{"formula": "AlCdInSeTe3", "sg": "P1", "xc": "HSE06", "remark": "doubtful: it includes the strain energy of another functional's geometry", "CdAl2SeTe3–CdIn2SeTe3 mixing energy (P1 endmembers as reference) [meV atom⁻¹]": -0.409}